Computed values

- WFePd$_4$ (P4/mmm, No. 123): DFT (r2SCAN) incompressibility 201 GPa